DFT results

Calculations on CH$_{3}$CH$_{2}$CHCH$_{2}$* -> CH$_{3}$CH$_{2}$CHCH* + H* on PtSi(011) with Si termination, in the b < a < c setting with r²SCAN+rVV10//rev-vdW-DF2 (remark: the same calculation in rev-vdW-DF2 missed its lab check) yield an activation barrier from the adsorbed reactant of 1.68 eV and an energy of the transition state relative to the gas-phase reactant of -0.48 eV.
With ωB97M(2)//PBE0-D3(BJ), we obtain for the gas-phase reaction AlCl → Al + Cl (remark: not checked against measurements) a reaction enthalpy at 298 K of 508.2 kJ/mol.
With binary-encounter-Bethe (BEB) theory on Hartree-Fock orbitals with an ωB97M-V threshold, we obtain for gaseous CrO(OH) (name: hydroxooxochromium) (remark: not checked against measurements; its ionization threshold is unsure; Hartree-Fock's electronic state may differ from DFT's) a peak total electron-impact ionization cross section of 6.22 Å² and an electron energy at the peak of the ionization cross section of 102 eV.
With DLPNO-CCSD(T)/CBS//B3LYP-D4 plus ωB97M-V/SMD solvation, we obtain for OH⁻-mediated Si–N bond breaking in the SiF$_{3}$-NHSiH$_{3}$ cluster model of silicon nitride in water (explicit solvation by 3 further H2O, 1 mol dm⁻³ etchant, by an associative mechanism) (remark: this method missed its lab check; the change with temperature is unreliable; ωB97M-V's Si-N barriers are far below those from measured etch rates) a log10 of the Eyring rate per bond in s⁻¹ (80 °C, 1 mol/L of etchant) of 3.0.
Calculations on an ordered monolayer of the sulfonic acid C12H26O3S (R-SO3H → RSO3* + H*, R = dodecyl, H* on a surface anion) on bare m-HfO$_{2}$(-111) surface with BEEF-vdW on rev-vdW-DF2 geometries (remark: this kind of calculation missed its lab check) yield a packing density with the lowest energy per molecule (out of 2.29 and 4.58) of 2.29 molecules/nm².
With r²SCAN+rVV10, we obtain for the reaction O-H* + ZrCl4 → O-ZrCl3* + HCl on amorphous SiO2 with 4.1 OH per nm² (1.45 nm² cell) (remark: this method missed its lab check on barriers; one patch of a glass that a learned potential made; the slab has a lower form) an activation barrier (from the adsorbed state) of 0.61 eV and a transition-state energy (relative to the separated reactants) of -0.69 eV.
With ωB97M(2)//PBE0-D3(BJ), we obtain for the gas-phase reaction BH2F → BF + H2 (remark: not checked against measurements) a reaction enthalpy at 298 K of 208.1 kJ/mol.
Calculations on gaseous PH2(SiMe3) (name: (trimethylsilyl)phosphine) with ωB97M-V//ωB97X-D3(BJ) (remark: not checked against measurements) yield a vertical ionization energy of 9.11 eV and an adiabatic ionization energy of 8.29 eV.
Calculations on a Zn-for-Si substitution ($\mathrm{Zn_{Si}}$) in zinc-blende Ge$_{0.5}$Si$_{0.5}$ (atoms exchanged with reservoirs of the pure elements) with rev-vdW-DF2 with HSE06 band edges (remark: not checked against measurements) yield a formation energy with Fermi level in mid gap of 1.09 eV and a most stable charge with Fermi level in mid gap of -2 e.
Calculations on the gas-phase dissociative electron attachment e⁻ + SbH2(OMe) → SbH(OMe)⁻ + H with B2GP-PLYP-D3(BJ)//ωB97X-D3(BJ) (remark: not checked against measurements) yield a thermochemical threshold energy at 0 K of 1.50 eV.
With r²SCAN-D4//ωB97X-D3(BJ), we obtain for the dissociation of C$_{5}$F$_{10}$O into (CF$_{3}$)$_{2}$CFC(O)CF$_{2}$ and F in the gas phase (parent molecule: perfluoro(3-methyl-2-butanone)) (remark: not checked against measurements) a bond dissociation energy at 0 K of 4.55 eV.
With transition-state theory on r²SCAN+rVV10, we obtain for an individual Ag adatom at the Cu(111) B-step with triangular microfacets (remark: this method missed its lab check on barriers) a rate per path of hopping along the step's foot (25 °C) of 1.3e+07 s⁻¹, a rate per path of hopping along the step's foot (100 °C) of 1.4e+08 s⁻¹, a rate per path of hopping along the step's foot (250 °C) of 2e+09 s⁻¹ and a rate per path of hopping along the step's foot (400 °C) of 9.1e+09 s⁻¹.
With DFT-r2SCAN, we obtain for amorphous indium tungsten oxide with In:W = 5:1 (remark: a learned potential made the glass; not checked against measurements) a share of W atoms with coordination number 4 of 10 %, a share of W atoms with coordination number 5 of 38 % and a share of W atoms with coordination number 6 of 52 %.
Calculations on the gas-phase reaction Ga(NEt2)3 → Ga(NHEt)(NEt2)2 + C2H4 with transition-state theory on CCSD(T)//PBE0-D3(BJ) (remark: not checked against measurements) yield a log10 of the high-pressure rate constant in s⁻¹ (200 °C) of -16.6, a log10 of the high-pressure rate constant in s⁻¹ (300 °C) of -11.4 and a log10 of the high-pressure rate constant in s⁻¹ (400 °C) of -7.7.
With DD-PBE0 on HSE06 geometries, we obtain for a Ti-for-Ga substitution ($\mathrm{Ti_{Ga}}$) in GaN (charge 0, spin 1/2, about Cs symmetry, nucleus: Ga with 4 N at 1.94 to 1.96 Å, 3.23 Å from the atom with the most spin, mean of 2 alike) a net spin on the atom (in its Voronoi cell) of 0.007 electrons.
With DFT-r2SCAN, we obtain for La-doped polar orthorhombic Hf$_{0.5}$Zr$_{0.5}$O$_{2}$ (Pca2₁) with La on 6.25% of cation sites and charge-compensating vacancies on 1.56% of O sites ((001) epitaxial film, biaxial strain of 0%, alloy modelled by one Hf$_{15}$Zr$_{15}$La$_{2}$O$_{63}$ SQS, spatially uniform switching via a tetragonal structure) (remark: not checked against measurements; the tetragonal structure is distorted) a switching barrier of 54.4 meV per formula unit, an energy of the reversed state relative to the start, with the dopants left in place of 41.0 meV per formula unit and a spontaneous polarization (half the charge switched along c) of 44.9 μC/cm².
Calculations on aqueous C6H5O3⁻ (singlet; ligand, in any protonation state: maltolate) with B3LYP-D4/C-PCM with 12 explicit outer waters yield a mean number of hydrogen bonds donated to the outer waters of 0.0 and a mean number of hydrogen bonds accepted from the outer waters of 5.
Calculations on germanium-doped wurtzite Al$_{0.75}$Sc$_{0.25}$N (18.8% of the cation sites) with 6.25% compensating cation vacancies (cell and ions relaxed to zero stress, single Al$_{24}$Sc$_{12}$Ge$_{9}$N$_{48}$ SQS cell) with r²SCAN+rVV10 yield an effective coordination number of Al of 3.9, a mean bond length of Al of 1.894 Å, an effective coordination number of Ge of 3.9, a mean bond length of Ge of 1.867 Å, an effective coordination number of Sc of 4.1 and a mean bond length of Sc of 2.093 Å.
With DFT-PBEsol, we obtain for fluorine at the Σ3 (112)[1-10] symmetric tilt grain boundary in fcc iridium (areal solute density 1/0.72 nm⁻²) (remark: only its sign in r2SCAN was checked against measurements) a Rice-Wang change in the work of separation per solute atom (negative if embrittling) (solute at its most stable site on either fracture surface) of -3.83 eV.
With detailed balance with unit sticking on rev-vdW-DF2, we obtain for CH3OH adsorbed on Al/Sc-terminated Al3Sc(111) (remark: this method missed its lab check on binding energies) a log10 of the desorption rate constant in s⁻¹ (200 °C) of 6.8, a log10 of the desorption rate constant in s⁻¹ (300 °C) of 8.2 and a log10 of the desorption rate constant in s⁻¹ (400 °C) of 9.2.
With ωB97M-V//ωB97X-D3(BJ), we obtain for the gas-phase dissociation HCOF⁻ → FCO⁻ (much stretched) + H (remark: not checked against measurements; the ion is at best metastable) a dissociation energy at 0 K of 1.30 eV.
With r²SCAN+rVV10, we obtain for a complex of added H and an O dangling bond (two Hf nearest neighbors) in the vicinity of the a-HfO$_{2}$/single-layer WSe$_{2}$ interface (depth in a-HfO$_{2}$ = 1.1 Å, relative to interface 1) (remark: one site in one model; a lower structure may be missing; not checked against measurements) a passivation reaction energy (negative if exothermic) exchanging atoms with H2 molecules (Fermi level at mid-gap of monolayer WSe2) of -0.61 eV.
With DFT-r2SCAN, we obtain for a Ga-for-Si substitution ($\mathrm{Ga_{Si}}$) in 4H-SiC (4H polytype, charge -1, on the Si site with 4 C at 1.89 to 1.90 Å, atom: C with 3 Si at 1.84 to 1.85 Å and 1 Ga at 2.00 Å, 2.0 Å from the defect) a Bader charge of C (ground state) of -2.56 e and a change in the Bader charge of C (from the perfect crystal) of 0.21 e.
With r²SCAN-D4//ωB97X-D3(BJ), we obtain for gaseous SiCl3(OH) (name: trichloro(hydroxy)silane) (remark: not checked against measurements) a vertical ionization energy of 11.08 eV, an adiabatic ionization energy of 10.92 eV, an adiabatic electron affinity of 0.62 eV and an anion vertical detachment energy of 2.80 eV.
With RPBE on rescaled r²SCAN geometries, we obtain for a freestanding nanowire (growth direction [100], diameter 1.06 nm) of MoSi$_{2}$ (space group No. 139) (21 atoms per unit cell, composition Mo$_{7}$Si$_{14}$) (remark: functionals differ widely on its moments; its moments gain little, and may vanish with more k-points) a largest atomic magnetic moment of 0.09 μB, a lowest atomic magnetic moment (negative if opposed to the largest) of 0.00 μB and a net sum of the atomic magnetic moments (per 21-atom cell) of 0.11 μB.
Calculations on the gas-phase reaction MoO2Br2 + NH3 → MoO2Br(NH2) + HBr with ωB97M-V//PBE0-D3(BJ) (remark: not checked against measurements) yield a reaction enthalpy at 298 K of 43.3 kJ/mol, a Gibbs energy of reaction at 298 K and 1 bar of 43 kJ/mol, a Gibbs energy of reaction at 500 K and 1 bar of 41 kJ/mol and a Gibbs energy of reaction at 700 K and 1 bar of 39 kJ/mol.
With r²SCAN with HSE06 band edges, we obtain for a Pb-for-Al substitution ($\mathrm{Pb_{Al}}$) in AlN (remark: this method missed its lab check on levels) a zero phonon line (hole capture at charge 0) of 3.41 eV, a relaxation energy (hole capture at charge 0) of 0.88 eV, a mean phonon energy (hole capture at charge 0) of 72 meV, a lower bound on the Huang Rhys factor (hole capture at charge 0) of 12.3, a classical barrier to nonradiative capture (hole capture at charge 0) of 1.83 eV and an emission width at 300 K (hole capture at charge 0) of 0.63 eV.
With scalar-relativistic ωB97M-V, we obtain for a two-atom system of uncharged Be and Ir in free space (lowest-lying state found, central collision (b = 0), energy in the centre-of-mass frame) (remark: not checked against measurements; lacks spin-orbit coupling, which matters here) a distance of closest approach (at 1 eV) of 1.462 Å, a distance of closest approach (at 3 eV) of 1.387 Å, a distance of closest approach (at 10 eV) of 1.236 Å, a distance of closest approach (at 30 eV) of 1.027 Å and a distance of closest approach (at 100 eV) of 0.790 Å.
Calculations on dissociative electron capture by gaseous CH$_{3}$CF$_{3}$ to form the CF$_{3}$⁻ anion and neutral CH$_{3}$ (parent molecule: 1,1,1-trifluoroethane) with CCSD(T)//ωB97X-D3(BJ) (remark: not checked against measurements) yield a thermochemical threshold energy at 0 K of 2.61 eV.
Calculations on a vacancy of B next to a vacancy of N in BN (space group F-43m) (charge +1, spin 1/2, about Cs symmetry, nucleus: N with 4 B at 1.56 to 1.58 Å, 2.44 Å from the atom with the most spin, mean of 2 alike) with DFT-HSE06 yield an isotropic ¹⁴N hyperfine coupling a of 7.23 MHz, an axial ¹⁴N hyperfine coupling b (A∥ = a + 2b) of 2.50 MHz, a quadrupole coupling eQVzz/h of ¹⁴N of 0.27 MHz, a field-gradient asymmetry η of 0.11, a net spin on the atom (in its Voronoi cell) of 0.039 electrons and a net s spin on the atom (in its PAW sphere) of 0.003 electrons.
Calculations on Pt ad-cluster of 5 atoms on Pt(111) (most stable structure located, not reacted with the substrate) with r²SCAN+rVV10 (remark: this method missed its lab check; the program warned about an electronic state) yield a binding energy per atom against isolated adatoms (positive if bound) of 0.46 eV, an energy to detach one atom as an isolated adatom of 0.84 eV, an energy per atom relative to the bulk metal of 0.80 eV, a binding energy per atom against free atoms (positive if bound) of 5.31 eV and an energy to split into adsorbed clusters of 3 and 2 atoms of 0.95 eV.
With ωB97M-V/SMD//B3LYP-D4, we obtain for the aqueous cleavage of the Si-N bond of SiF3-N(SiH3)2 (a cluster model of silicon nitride) by water (helped by NH4⁺) (3 further explicit waters, etchant at 1 mol/L, associative path) (remark: this method missed its lab check) an electronic energy of the reactant complex relative to the separated reactants of -31.4 kJ/mol, an electronic energy of the first transition state relative to the separated reactants (Si-O forms) of -28.3 kJ/mol, an electronic energy of the first intermediate relative to the separated reactants (adduct) of -54.9 kJ/mol, an electronic energy of the second transition state relative to the separated reactants (H transfer) of -44.7 kJ/mol, an electronic energy of the second intermediate relative to the separated reactants (adduct) of -58.5 kJ/mol and an electronic energy of the third transition state relative to the separated reactants (H transfer) of -31.4 kJ/mol.